First-principles data

Compound, Space group, System, Method, Remark, Ionization energy [eV], expt.
NaHfO5As, Pna21, (010) facet, DFT (r2SCAN), -, 6.46, -
IrLaO3, Pnma, (201) facet, DFT (r2SCAN), -, 3.53, -
Re2MgN4, P63/mmc, (0001) facet, DFT (r2SCAN), -, 2.50, -
Na2Dy8Ge6O26, P-3, (0001) facet, DFT (r2SCAN), 4f levels left out, 5.99, -
Ga3Li3N4, I-42m, (110) facet, DFT (r2SCAN), -, 3.97, -
Bi2O3, Pbcn, (110) facet, DFT (r2SCAN), -, 5.20, -
AgSbTeO6, P-31c, (0001) facet, DFT (r2SCAN), -, 6.02, -
NaLiNb2Te4, P-3m1, (0001) surface, r2SCAN+rVV10, -, 2.52, -
Al2O3, C2/c, (010) facet, DFT (r2SCAN), -, 7.67, -
pyrochlore Ce2La2O7, -, (110) facet, DFT (r2SCAN), -, 5.07, -
ZnCd3Te4, P63mc, (10-10) facet, r2SCAN+rVV10, -, 5.50, -
molybdite (MoO3), -, (010) facet, DFT (r2SCAN), -, 8.89, MoO3 (Pnma): ionisation energy 9.5 eV
Zr4BaN6, Cmcm, (130) facet, DFT (r2SCAN), -, 3.31, -
BiK2RbSe3, P213, (100) facet, r2SCAN+rVV10, -, 4.42, -
OsSi2P4, P21, (102) facet, DFT (r2SCAN), -, 5.31, -
IrScO4, P21/c, (100) facet, DFT (r2SCAN), -, 5.45, -
WYO4, P2/c, (11-1) facet, DFT (r2SCAN), -, 3.95, -
RbNbB2O6, Pna21, (100) surface, DFT (r2SCAN), -, 6.42, -
VCuTl2Se4, C2, (001) facet, r2SCAN+rVV10, -, 4.70, -
Ba3TiO5, I4/mcm, (100) surface, DFT (r2SCAN), -, 2.60, -
Sn2O3, R-3, (0001) surface, r2SCAN+rVV10, -, 5.61, -
Bi2O2(C4O4), C2/m, (100) surface, r2SCAN+rVV10, -, 5.00, -
Sc3TlO5, Pnma, (100) facet, DFT (r2SCAN), -, 5.37, -
CaTa2O4, Pmm2, (010) surface, DFT (r2SCAN), -, 2.25, -